At the r2SCAN+D3(BJ) level, HfPtS4 [C2/m] shows a mean electron effective mass of 0.63 electron masses. At the PBEsol level, the (100) face of AlBP2 [Pmn21] (d_slab = 5.2 Å) shows a calculated smallest direct gap of 0.638 eV.